First-principles data

Within RPBE//rev-vdW-DF2, Zr(C₂H₅)F₃ on the Al-terminated (110) surface of D0₂₃ ZrAl₃ (remark: the same calculation in rev-vdW-DF2 missed its lab check) is found to have an energy of formation from Zr(s), CH₄(g), HF(g) and H₂(g) of -4.13 eV.
Within HISS, the O interstitial near the interfaces of a Hf₀.₅Zr₀.₅O₂/SiO₂/Si(001) gate stack (1.5 Å into the amorphous SiO2 from interface 3, the second interface of SiO2 with Hf0.5Zr0.5O2, bonded to 1 O + 1 Si at charge 0, bonded to 2 Si at charge -2, Fermi level at the VBM of Si, against O2 molecules) (remark: one site in one model; not converged with the cell's size; not checked against measurements) is found to have an E^f (q = -1) of 1.01 eV and an E^f (q = -2) of -0.27 eV.
Within DD-PBE0, a single water molecule introduced into a-Ga₂O₃ (remaining whole or reacting to form two -OH groups) (at a site beside a void where it rests at charge 0 as two hydroxyls, with O bonded to Ga at 1.82 Å, Ga at 2.08 Å, and O bonded to Ga at 1.88 Å, Ga at 1.98 Å, Fermi level at the conduction band minimum, against water vapour) (remark: a learned potential made the glass; not checked against measurements, and a related check on crystals missed; without dispersion; one site in one model) is found to have a defect formation energy E^f[X^q] for q = 0 of -1.40 eV.
Within rev-vdW-DF2, CH₃O adsorbed on Ru(0001) precovered with 1.3 dmpd per nm² (1.59 nm² cell, dmpd: 2,4-dimethylpentadienyl) (remark: this method missed its lab check on clean surfaces) is found to have a formation energy referenced to gas-phase CH₄, H₂O and H₂ of 0.49 eV.